DFT results

When Lu2S2Te (space group Immm) is calculated with PBEsol, the hole effective mass (harmonic mean over directions) is 0.292 mₑ, the Hill-averaged shear modulus GH is 28.15 GPa, the Hill-averaged Young's modulus is 71.34 GPa, the Poisson's ratio (Hill) is 0.267 and the vL (polycrystal) is 3.659 km/s. We ran r²SCAN on In2Al5GaSb2As6 (space group Fmm2) and found that its hole effective mass (harmonic mean over directions) is 0.193 mₑ and its enthalpy of mixing ΔH_mix from the Pmm2 end members InAl3SbAs3 and InGa3SbAs3 is -2.816 meV per atom. When Mg2GaSbN4 (space group Pmc2_1) is calculated with optPBE-vdW (remark: doubtful), the hole effective mass (harmonic mean over directions) is 1.540 mₑ. We ran optB88-vdW on Mg3CdTi4N8 (space group P1) and found that its hole effective mass (harmonic mean over directions) is 0.943 mₑ.